Computed values

Q: What does r2SCAN+U give for Ba2AlMoO6 in I4/mmm?
A: The band gap pressure coefficient is -10.5 meV/GPa, the calculated change in band gap per unit volumetric strain is 1.80 eV, the calculated hydrostatic deformation potential of the lowest direct gap (dE/d ln V) is 1.80 eV, the volume dependence of the magnetic moment, ∂ln m/∂ln V is 0.39 and the bulk modulus of elasticity is 171 GPa.